DFT results

DFT (r2SCAN) gives Ta3NiB7 (No. 63) a resistivity times mean free path along worst axis of 16.3 ×10⁻¹⁶ Ω m².
DFT (r2SCAN) predicts that Y2VIr4Ge3 (No. 115) has a resistivity times mean free path along worst axis of 113 ×10⁻¹⁶ Ω m².
DFT (r2SCAN) gives BaAlSn2 (No. 63) a resistivity times mean free path along worst axis of 167 ×10⁻¹⁶ Ω m².
DFT (r2SCAN) predicts that Zr8Fe3Cu (No. 21) has a resistivity times mean free path along worst axis of 23.4 ×10⁻¹⁶ Ω m² and a spin polarisation of current of 29 %.